Compound	Symmetry	Case	Method	Remark	Result
gas-phase dissociative electron attachment e⁻ + Y(NH2)(OEt)2 → Y(NH2)(OEt)⁻ + OEt	-	-	CCSD(T)//ωB97X-D3(BJ)	not checked against measurements; a structure keeps a stray imaginary mode	thermochemical onset at 0 K 3.97 eV
the gas-phase ligand exchange NbH3Cp2 + AlCl3 → NbH2Cp2Cl + AlHCl2	-	-	transition-state theory with Eckart tunneling on ωB97M-V//ωB97X-D3(BJ)	not checked against measurements; overstated, as the saddle lies below the reactants; the pair may be trapped as a complex	log10(k_∞/cm³ molecule⁻¹ s⁻¹) at 100 °C -18.3; log10(k_∞/cm³ molecule⁻¹ s⁻¹) at 200 °C -16.3; log10(k_∞/cm³ molecule⁻¹ s⁻¹) at 300 °C -15.4; log10(k_∞/cm³ molecule⁻¹ s⁻¹) at 400 °C -15.2
β-Si3N4(0001) with 6.0 NH2/nm² and 6.0 NH/nm² after substituting Cl for 6.0 NH2/nm²	-	one impact of a neutral 50 eV Ar atom, normal incidence, aimed 0.1 Å from the highest Si atom, on a line passing 1.00 Å from an Cl 1.7 Å above the top and 0.10 Å from an Si 0.1 Å below the top, slab at 0 K, at the moment of greatest force on the projectile	r2SCAN molecular dynamics	one trajectory, not a mean	force on the incident particle 42.6 eV/Å; r_NN(projectile–Cl) 1.59 Å; vertical distance of the projectile below the host's top atom (negative above it) -2.62 Å; projectile kinetic energy 28.10 eV
TiN(001)/a-Ta2O5/TiN(001) stack with 5.2 extra O atoms per nm²	-	Ta atom (bonded to 5 O at 1.83 to 2.14 Å; 2.4 Å from the defect's centre; 3.3 Å into the amorphous Ta2O5 from the electrode's outer plane) at an O vacancy (1.9 Å into the amorphous Ta2O5 from the electrode's outer plane) in a stack	PBEsol ΔSCF on r2SCAN geometries	atoms' shifts narrowly missed their lab check; one small model of the interface; a lower structure may be missing	ΔE_B(Ta 4f) relative to the same atom in the defect-free system 0.08 eV; ΔE_B^initial(Ta 4f) vs. the same atom without the defect -0.02 eV; final-state (screening) contribution to the Ta 4f binding energy shift relative to the same atom in the defect-free structure 0.10 eV
pristine Mo(110)	-	F atom (in C2H6FSi; bonded to Si, and to Mo of the surface) of reacted SiMe3F (split into C2H6FSi (on Mo) and CH3 (on Mo)), adsorption density 0.89 nm⁻²	PBEsol ΔSCF on r2SCAN+rVV10 geometries	not checked against measurements; other products may be lower	core-level F 1s binding-energy shift (relative to F bonded to Si in gaseous SiMe3F, after adding the adsorbate-free surface's work function) -1.58 eV
elementary step cyclo[CH2CH2CH2CH2CHCH]* → cyclo[CH2CH2CH2CHCHCH]* + H* on C54-type TiSi2(131) with mixed Si/Ti termination (lattice setting a < b < c)	-	-	optB88-vdW//rev-vdW-DF2	not checked against measurements	reaction energy for separately adsorbed reactants and products 0.08 eV
2H-MoS2	P63/mmc	O on S's site next to Ti on Mo's site, 2H polytype, at the measured lattice, charge -2, atom: O with 1 Ti at 2.02 Å and 2 Mo at 2.06 Å, part of the defect	PBEsol ΔSCF on r2SCAN geometries	such values missed their lab check	ΔE_B(O 1s) relative to O_S (q = 0) -1.25 eV
amorphous indium gallium zinc oxide with an atomic ratio of In:Ga:Zn = 1:2:1	-	O atom (bonded to 1 In and 2 Ga; 3.17 Å from the defect) at an O vacancy holding two H (charge +2; as one H on metal and a hydroxyl; the missing O was bonded to 1 In, 1 Ga and 1 Zn; nearest metals Zn at 1.9 Å, Ga at 2.1 Å, In at 2.9 Å, Ga at 3.3 Å and Ga at 3.3 Å)	HSE06 on r2SCAN geometries	such values missed their lab check; a learned potential made the glass	¹⁷O quadrupolar coupling constant C_Q 6.95 MHz
amorphous SiO2 on amorphous InGaZnO4	-	O atom (bonded to 2 Ga at 1.81 to 1.82 Å with an angle of 151°; 1.9 Å from the defect's centre; 3.9 Å into the amorphous InGaZnO4 from the interface) at a Ga vacancy with added 2 H (charge -1; 2.4 Å into the amorphous InGaZnO4 from the interface) in a stack	HSE06 hybrid DFT	one small model of the interface; includes a wider rearrangement of the stack; atoms move off their sites	ground-state O partial charge from intrinsic atomic orbitals -0.81 e
amorphous indium gallium zinc oxide with an atomic ratio of In:Ga:Zn = 10:1:1	-	O atom (bonded to 4 In at 2.13 to 2.28 Å) (the lower in coupling of 2 such), quenched, defect-free, sample ID 6	HSE06 on r2SCAN geometries	such values missed their lab check; a learned potential made the glass	¹⁷O quadrupolar coupling constant C_Q -1.91 MHz
clean AlN(0001) slab with Al adatoms in 2×2 periodicity	-	reaction SiH2Cl2(g) → SiH2Cl* + Cl* (dissociative adsorption; SiH2Cl goes to the Al rest atom and Cl to the Al adatom) at an adatom and the nearest rest atom (bare Al and bare Al), 1.00 nm² supercell	r2SCAN+rVV10	its k-points omit Γ, so the gap may be too wide	pre-reaction HOMO level of the slab relative to E_vac -4.51 eV; lowest unoccupied eigenvalue of the slab prior to the step (E_vac = 0) -3.00 eV
wz-Al0.75Sc0.25N with O impurities on 6.25% of anion lattice sites, compensated by vacancies on 2.08% of cation lattice sites	-	+1% biaxially strained (0001) film, disorder represented by a single Al35Sc12N45O3 SQS, concerted polarization flip through the flat-layered hexagonal structure	r2SCAN+rVV10	this method missed its lab check; real films switch at far lower fields	ideal coercive field from the steepest point of the switching energy profile, forward 23.8 MV/cm; E_c,int from the path's maximum slope, backward direction 22.2 MV/cm
rutile tin dioxide	P42/mnm	Al-Sb pair (AlSn–SbSn), charge +1, spin 1/2, about C1 symmetry, nucleus: Sn with 6 O at 2.06 to 2.11 Å, 3.67 Å from the atom with the most spin	HSE06 hybrid DFT	the isotropic part lacks core polarization	A(¹¹⁹Sn) principal value (smallest in magnitude) 17.2 MHz; intermediate-magnitude principal component of the tin-119 hyperfine interaction 18.3 MHz; largest-magnitude principal value of the ¹¹⁹Sn hyperfine tensor 18.8 MHz
copper (Cu)	Fm-3m	ordered Pt-for-Cu substitution (1 per 16 Cu sites), neutral Cu15Pt cell of space group Im-3m, uniaxial tension along [110], other stress components relaxed	r2SCAN meta-GGA	-	interatomic distance for the most elongated Cu–Cu neighbor pair under 8.8% tensile strain 2.800 Å; interatomic distance for the most elongated Cu–Cu neighbor pair under 10% tensile strain 2.842 Å
amorphous Na2Si2O5	-	reaction Si-O + HF → Si-F + H-O of one molecule with one Si-O bond, at one 1.64 Å bond picked as typical, with the attacked Si bonded to 4 O, and the leaving O to 2 Si at an angle of 130° to the bond	r2SCAN+rVV10	this method missed its lab check on reaction energies; a learned potential made the glass; other bonds change too; the search is unsure in glasses with a metal	E(product) − E(empty glass) − E(free molecule) 0.10 eV
amorphous In-Ga-Zn oxide (In:Ga:Zn = 2:1:2)	-	In atom (bonded to 6 O; 3.49 Å from the defect) at an O vacancy with one H 3.2 Å away (charge -1; as H on metal; the missing O was bonded to 1 In, 1 Ga and 2 Zn; the metals nearest to the vacant site are Ga at 1.5 Å, In at 1.9 Å, Zn at 2.2 Å, In at 3.0 Å and In at 3.6 Å)	r2SCAN meta-GGA	such values missed their lab check, which had only other elements; a learned potential made the glass; metals trap two of the electrons, and in HSE06 such forms are almost never as stable as charge +1	¹¹⁵In C_Q 244 MHz; quadrupolar asymmetry 0.68
Mn segregated to the coincidence interface between Mo(110) and N-terminated wurtzite AlN(000-1)	-	substitutional at the most loosely packed Mo site, 0.84 nm² per solute, 6:5 supercell matching, rotation 19.5°, in-plane strain in AlN of 1.4% and -0.6%	r2SCAN meta-GGA	not checked against measurements; an idealized interface, with no sites tried inside the AlN	impurity segregation energy with respect to the substitutional position in bulk Mo (negative = attractive) 0.04 eV
fluorinated TiO2 anatase (101), 5.2 terminal and 5.2 bridging F atoms per nm²	-	etch step *TiF + HF(g) → *TiF-F + H (on 1 O), where F is shared with Ti (HF splitting its H-F bond), at a site with one Ti that starts bonded to O at 1.86, O at 1.93, O at 1.93, O at 1.96, O at 2.00 and F at 1.98 Å, 1.16 nm² cell	r2SCAN+rVV10	the product has a lower form; charges from the smooth valence density	Bader charge summed over all atoms from the incoming gas in the adsorbed-product configuration 0.03 e
ordered Hf0.5Zr0.5O2	Pc	W-H pair (W_{Hf}–H_{i}), polar orthorhombic phase, Hf and Zr in alternate (001) planes, charge +1, C1 symmetry, local vibrational mode: the highest of 3, mainly a stretch of O-H	HSE06 at r2SCAN's lattice	-	ω_harm 3641 cm-1
a 5-atom Sb cluster on 4H-SiC(0001), with one H on each top Si atom	-	lowest form found, unreacted with the surface	r2SCAN+rVV10	this method missed its lab check; rests on an intact structure that is metastable against reacting with the surface	energy released per atom when isolated adatoms aggregate into the cluster (positive if exothermic) 2.08 eV; ΔE for detaching one adatom to infinite separation on the surface 1.48 eV
amorphous In-Zn oxide (In:Zn = 2:1)	-	In atom (bonded to 6 O at 2.11 to 2.33 Å), defect-free, quenched sample 4	HSE06 on r2SCAN geometries	such values missed their lab check, which had only other elements; a learned potential made the glass	¹¹⁵In C_Q 87 MHz
isolated V adatom on Ru(10-10)	-	-	RPBE	the same calculation in r2SCAN+rVV10 missed its lab check on barriers; the slab's magnetism may be an artefact	hopping diffusion barrier E_hop along the lowest-barrier direction 0.272 eV; E_a for hopping along the second-fastest diffusion direction 0.773 eV
wurtzite ZnO with Se on 8.33% of the anion sites	-	stress-free, Zn48O44Se4 cell, uniform polarization reversal through the layered hexagonal structure	r2SCAN+rVV10	-	volume per cation at the transition state 24.11 Å^3; ratio of lattice constants c/a at the transition state 1.352; calculated band gap (at the transition state) 1.31 eV
a single Rh adatom at a B step (with a triangular microfacet) of Ir(111)	-	-	transition-state theory on r2SCAN+rVV10	this method missed its lab check on barriers; the program warned about an electronic state	per-path rate constant for interlayer hopping down the step at 25 °C 12000 s⁻¹; per-path rate constant for interlayer hopping down the step at 100 °C 520000 s⁻¹; per-path rate constant for interlayer hopping down the step at 250 °C 4e+07 s⁻¹; per-path rate constant for interlayer hopping down the step at 400 °C 4.4e+08 s⁻¹